r²SCAN with half a core hole predicts that an O atom (of a hydroxyl; neighbours Ga at 1.90 Å (which has 5 O), Zn at 2.10 Å (4 O), Zn at 2.13 Å (4 O); H at 0.993 Å; 0.99 Å from the defect) at interstitial H (charge +1; as a hydroxyl; nearest metals Ga at 2.3 Å, Zn at 2.4 Å, Zn at 2.5 Å, Zn at 2.5 Å and Ga at 2.9 Å) in low-density amorphous InGaZnO$_{4}$ (5.53 g/cm³) (convolved with a 1 eV broadening function, energies calibrated on the observed peak of ZnO) (remark: not checked against measurements; a learned potential made the glass) has a σ$_{peak}$ of the O K-edge absorption (single peak) of 1.90 Mb.
r²SCAN with half a core hole predicts that an O atom (neighbours Zn at 1.93 Å (which has 4 O), Zn at 1.98 Å (4 O), Zn at 1.99 Å (3 O), Zn at 2.23 Å (4 O); 3.94 Å from the defect) at an O vacancy (charge +2; the missing O was bonded to 4 Zn; nearest metals Zn at 2.0 Å, Zn at 2.2 Å, Zn at 2.6 Å, Zn at 2.9 Å and Zn at 3.3 Å) in amorphous Ga-Zn oxide (Ga:Zn = 1:5) (1 eV broadening, energy scale calibrated to ZnO's measured peak) (remark: not checked against measurements; a learned potential made the glass) has a peak absorption cross section at the oxygen K edge (1st peak out of 3) of 1.14 Mb, a cross section at the 2nd of 3 maxima in the O K-edge NEXAFS of 0.81 Mb and an O K-edge XAS peak height (absolute cross section, 3rd of 3 peaks) of 0.62 Mb.
r²SCAN with a full core hole predicts that an O atom (neighbours Ga at 1.84 Å (which has 4 O), In at 2.05 Å (5 O), Zn at 2.06 Å (5 O)) in amorphous phase of In-Ga-Zn-O with 1:4:1 cation stoichiometry (quenched sample #6, defects: none, rearranged to lower energy, broadening: 1 eV, energy calibration: measured ZnO peak) (remark: not checked against measurements; a learned potential made the glass) has a peak absorption cross section at the oxygen K edge (1st peak out of 3) of 1.01 Mb, a cross section at the 2nd of 3 maxima in the O K-edge NEXAFS of 0.61 Mb and an O K-edge XAS peak height (absolute cross section, 3rd of 3 peaks) of 0.52 Mb.
r²SCAN with a full core hole gives an O atom (neighbours Ga at 1.95 Å (which has 5 O), Zn at 1.99 Å (4 O), In at 2.13 Å (6 O); 3.48 Å from the defect) at an O vacancy (charge 0; the missing O was bonded to 1 In and 2 Ga; nearest metals In at 1.4 Å, Ga at 2.0 Å, Ga at 2.5 Å, Zn at 3.5 Å and Ga at 3.5 Å) in amorphous phase of In-Ga-Zn-O with 2:3:1 cation stoichiometry (convolved with a 1 eV broadening function, energies calibrated on the observed peak of ZnO) (remark: not checked against measurements; a learned potential made the glass) a peak absorption cross section at the oxygen K edge (1st peak out of 2) of 1.35 Mb and a cross section at the 2nd of 2 maxima in the O K-edge NEXAFS of 0.52 Mb.